Cr1 Nb3 (space group #12) was studied in AM05 (remark: doubtful: it includes the strain energy of another functional's geometry), where its enthalpy of formation equals 0.09 eV per atom. Ba2 O3 Zn1 (space group #164) was studied in r²SCAN, where its reciprocal of the direction-averaged inverse hole effective mass equals 0.985 m₀. H4 I2 Ni1 O2 (space group #53) (at 2.5 GPa) was studied in HSE06, where its photon energy at which the absorption coefficient reaches 10 μm⁻¹ equals 3.526 eV, its optical reflectance for 589 nm light equals 12.79 %, its index of refraction n for 589 nm light equals 2.113, its imaginary refractive index (589 nm) equals 0.000 and its imaginary refractive index (193 nm) equals 0.190. Mg2In2S3Te2 (space group P-3m1) was studied in rev-vdW-DF2, where its CBM effective mass equals 0.30 m₀.